Calculated properties

Al1 N5 Sc3 Y1 (Cm, #8), under biaxial strain of -0.5% in the (010) plane by PBEsol => lattice constant a 9.903 Å, lattice constant b 4.542 Å, lattice constant c 6.997 Å, density 4.731 g/cm³, mean distance to the nearest neighbour 2.143 Å, shortest distance from N to its first shell of neighbours 2.039 Å
3C-GaP, under biaxial strain of +1% in the (110) plane by GLLB-SC => hole mass (harmonic mean over directions) 0.238 m_e [lab value: unstrained GaP (F-43m): hole mass = 0.5 m_e (298 K)]
Hf1 Pt1 S4 (P2/m, #10), under biaxial strain of -3.6% in the (100) plane by PBE (remark: doubtful) => mean electron effective mass 0.62 electron masses
O4 Ti1 V1 (I-4m2, #119), under biaxial strain of +0.75% in the (110) plane by PET-OMat-S (machine-learned potential) => volume 11.7 Å³ per atom